Computed values

Within r²SCAN, the recoil ejection of F from the surface of p(2×2)-reconstructed Si(100) slab (initially adsorbate-free, tilted dimers) with F added at a surface density of 5.1 nm⁻² (momentum imparted along the outward normal to the topmost atom, F, held to the surface by 1 F-Si bond, 1.18 nm² surface cell at 0 K) (remark: Bader's method divides the host's own bonds unreliably) is found to have a mean Bader charge on the bonded Si neighbors before the kick of 0.83 e.